Calculated properties

optB88-vdW//rev-vdW-DF2 run on reaction Ru(tmm)(CO)3* → Ru(CH2C(CH)CH2)(CO)3* + H* on Al-terminated RuAl(100) precovered with 5.0 C2H5 per nm², 1.61 nm² cell, tmm: trimethylenemethane (remark: the same calculation in rev-vdW-DF2 missed its lab check on clean surfaces' barriers; it binds differently on the clean surface) finished: energy of the transition state less that on the clean surface, both relative to the gas = 2.33 eV
RPBE//rev-vdW-DF2 run on the reaction CH3CH2OH* → CH3CH2O* + H* on Ir(111) precovered with 1.9 (EtCp) per nm², 1.61 nm² cell (remark: it binds differently on the clean surface; the clean surface's cell may differ in width) finished: energy of the transition state less that on the clean surface, both relative to the gas = 0.25 eV